DFT results

Within RPBE, the (110) surface of cubic dicobalt phosphide in #225 is found to have a RPBE adsorption energy of H of -0.49 eV, a RPBE adsorption energy of OH of -0.51 eV and a RPBE-calculated ΔE_ads(H) − ΔE_ads(OH) of 0.02 eV.
Within LDA, the (010) surface of orthorhombic Ta₃Be₂Si in #63 is found to have a surface energy of 3.75 J/m^2.
monoclinic MgFe₂O₃ in #15 was studied in r²SCAN+U, where its theoretical electronic band gap equals 2.21 eV.
Within r2SCAN, the (001) surface of monoclinic Ba₆Ti₃Te₂O₁₈ in #8 is found to have a surface energy of 0.52 J/m^2.
Within r2SCAN, trigonal Mg₆Zr₂C in #164 is found to have an E_f of -0.23 eV/atom.
monoclinic WSi₂O₆ in #15 (start: HSE06) was studied in G0W0 from HSE06, where its G₀W₀(HSE06) fundamental gap equals 3.04 eV, its smallest same-spin direct gap from G0W0 on top of HSE06 equals 3.04 eV, its spin splitting of the conduction band edge (HSE06+G0W0) equals 0.00 eV and its splitting between majority- and minority-spin valence band edges in HSE06-based G0W0 equals 0.00 eV.
ZnIn2SiP4 in I-42m was studied in r²SCAN+rVV10, where its E_f equals -0.34 eV/atom.
Within r2SCAN, the (010) surface of orthorhombic DySbO₃ in #62 is found to have a surface energy of 0.59 J/m^2.
Within r2SCAN, monoclinic Li₂Sr₂ScAlN₄ in #4 is found to have a D_calc of 3.83 g/cm³, an energy relative to competing phases of 43 meV atom⁻¹ and a cohesive energy (E_coh) of 4.50 eV/atom.
The (010) surface of orthorhombic LaPt₄Hg in #65 was studied in r2SCAN, where its E_vac − E_F equals 3.53 eV.
rhombohedral Al₃BC in #160 was studied in r2SCAN, where its bulk modulus B_0 equals 149 GPa.
The (0001) surface of laitakarite (Bi₄Se₂S) was studied in r²SCAN+D4, where its surface energy equals 0.17 J/m^2.